Calculated properties

Q: What does the Bethe-Salpeter equation (on r2SCAN's bands) give for orthorhombic Au₂Ba₃O₆ (space group Pmmm, orthorhombic)?
A: The lowest singlet exciton binding energy from the Bethe–Salpeter equation is 1.455 eV and the E(S_1) − E(T_1) is 347.3 meV.

Task: estimate the r2SCAN result for tetragonal InZn₄Cu₃Pd₂ (space group P4/mmm, tetragonal).
Answer: cell volume per atom 13.8 Å^3/atom

Q: What does r2SCAN give for Li2CaNH (space group P3m1)?
A: The calculated density is 1.84 g/cm3, the decomposition energy (negative if stable) is 38 meV atom⁻¹ and the crystal binding energy relative to isolated atoms is 3.09 eV per atom.

Task: estimate the r2SCAN result for cubic Al₁₆Ir₇Mg₆ (space group Fm-3m, cubic).
Answer: width of the energy window where the principal components of Re ε differ in sign 0.00 eV, chroma 9, L* 77, colour coordinate a* -3, b* value 9 and minimum plasma energy over polarizations 2.95 eV

Q: What does PBE give for trigonal Lu₄NH₄ (space group P-3m1, trigonal)?
A: The net spin moment is 0.00 μ_B/atom.

Task: estimate the phonons alone in r2SCAN, at 300 K result for hexagonal AlTh₃Si₃H₂ (space group P-62m, hexagonal).
Answer: mean free path of conduction electrons at room temperature with the r2SCAN meta-GGA 3.6 nm

Task: estimate the r2SCAN result for Sr3PbS4 (space group I4/mmm).
Answer: calculated E_g 2.11 eV

Task: estimate the PBEsol, with HSE06's band energies result for 4H-PbI₂.
Answer: acoustic-phonon share of the resistivity for electrons 0.0 % and electron mobility perpendicular to the c axis 46 cm2/V·s